We ran r²SCAN on a (110)-oriented surface of Pb2HfO6 (P2/c) and found that its surface energy is 1.16 J/m2.